Simulation summary

B2GP-PLYP-D3(BJ)//ωB97X-D3(BJ) run on gaseous Mo(NtBu)2, name: bis(tert-butylimido)molybdenum (remark: not checked against measurements; a ground state's spin is unsure; this method's vertical and adiabatic electronic energies are in an impossible order, so at least one is poor) finished: vertical ionization potential = 6.09 eV
PBE0-D3(BJ)//ωB97X-D3(BJ) run on gaseous Mo(acac)3, name: tris(acetylacetonato)molybdenum (remark: not checked against measurements) finished: vertical ionization potential = 6.28 eV, ionization energy (adiabatic) = 5.67 eV, first VDE of the corresponding monoanion = 0.84 eV
ωB97M-V//ωB97X-D3(BJ) run on gaseous MnCp(CO)(NH3), name: ammine(carbonyl)(cyclopentadienyl)manganese (remark: not checked against measurements; a ground state's spin is unsure) finished: vertical ionization potential = 5.91 eV, ionization energy (adiabatic) = 5.26 eV
B2GP-PLYP-D3(BJ)//ωB97X-D3(BJ) run on gaseous NiMe2(cod), name: (1,5-cyclooctadiene)dimethylnickel (remark: not checked against measurements; the double hybrid and the other functionals disagree; spin-contaminated) finished: vertical ionization potential = 7.72 eV, adiabatic electron affinity E_ea = -0.51 eV
B2GP-PLYP-D3(BJ)//ωB97X-D3(BJ) run on gaseous Te(NHMe)(NEtMe), name: (ethylmethylamido)(methylamido)tellurium (remark: not checked against measurements) finished: vertical ionization potential = 7.85 eV, adiabatic electron affinity E_ea = 0.34 eV, first VDE of the corresponding monoanion = 1.50 eV
r2SCAN-D4//ωB97X-D3(BJ) run on gaseous WCl5(NEt2), name: pentachloro(diethylamido)tungsten (remark: not checked against measurements) finished: vertical ionization potential = 9.08 eV, vertical electron affinity = 3.11 eV, adiabatic electron affinity E_ea = 3.35 eV, first VDE of the corresponding monoanion = 3.42 eV
CCSD(T)//ωB97X-D3(BJ) run on gaseous LaCl3(CO), name: carbonyltrichlorolanthanum (remark: not checked against measurements) finished: vertical ionization potential = 11.11 eV, ionization energy (adiabatic) = 10.08 eV, vertical electron affinity = 0.51 eV, adiabatic electron affinity E_ea = 1.70 eV, first VDE of the corresponding monoanion = 2.41 eV
ωB97M-V//ωB97X-D3(BJ) run on gaseous LaCl2(NiPr2), name: dichloro(diisopropylamido)lanthanum (remark: not checked against measurements) finished: vertical ionization potential = 7.88 eV, ionization energy (adiabatic) = 7.28 eV, vertical electron affinity = 0.36 eV, adiabatic electron affinity E_ea = 0.79 eV, first VDE of the corresponding monoanion = 0.99 eV
PBE0-D3(BJ)//ωB97X-D3(BJ) run on gaseous SbCl3(NMe3), name: trichloro(trimethylamine)antimony (remark: not checked against measurements) finished: vertical ionization potential = 8.86 eV, adiabatic ionization energy (AIE) with the cation as a loose complex of fragments = 7.65 eV, adiabatic electron affinity E_ea = 1.57 eV, first VDE of the corresponding monoanion = 3.34 eV
r2SCAN-D4//ωB97X-D3(BJ) run on gaseous V(tBu)Cl3, name: (tert-butyl)trichlorovanadium (remark: not checked against measurements; this method's vertical and adiabatic electronic energies are in an impossible order, so at least one is poor) finished: vertical ionization potential = 8.01 eV, IP_ad (cation rearranges during geometry optimization) = 8.32 eV
ωB97M-V//ωB97X-D3(BJ) run on gaseous P(OH)(OiPr)2, name: hydroxydiisopropoxyphosphine (remark: not checked against measurements) finished: vertical ionization potential = 9.11 eV, ionization energy (adiabatic) = 7.98 eV, adiabatic electron affinity EA_ad (anion fragments into a weakly bound complex) = 0.03 eV, negative-ion vertical detachment energy (ion made up of loosely held fragments) = 1.35 eV
PBE0-D3(BJ)//ωB97X-D3(BJ) run on gaseous CoCp(CO)(CNMe), name: carbonyl(cyclopentadienyl)(methyl isocyanide)cobalt (remark: the double hybrid and the other functionals disagree) finished: vertical ionization potential = 6.32 eV